{"compound": "GdCu3O3", "space_group": "Im-3", "method": "r2SCAN", "theoretical band gap [eV]": 1.6}
{"compound": "tetragonal magnesium orthotitanate", "system": "spin-paired calculation", "method": "r2SCAN", "theoretical band gap [eV]": 4.0}
{"compound": "vanadium nitride", "space_group": "P-43m", "system": "spin-paired calculation", "method": "r2SCAN", "theoretical band gap [eV]": 0.0, "experimental value": "VN (NaCl type, Fm-3m): band gap = 0 eV (a metal, no gap)"}
{"compound": "NiAs-type vanadium monotelluride", "method": "HSE06", "theoretical band gap [eV]": 1.1}
{"compound": "Mn3AgAsTe2", "space_group": "Imm2", "method": "HSE06", "theoretical band gap [eV]": 0.9}
{"compound": "CsHgBi", "space_group": "P21/m", "method": "HSE06", "theoretical band gap [eV]": 1.0}
{"compound": "Sr3YSb3", "space_group": "P21/m", "system": "spin-paired calculation", "method": "r2SCAN", "theoretical band gap [eV]": 0.9}
{"compound": "sodium beryllate", "space_group": "Fmmm", "method": "HSE06", "theoretical band gap [eV]": 4.7}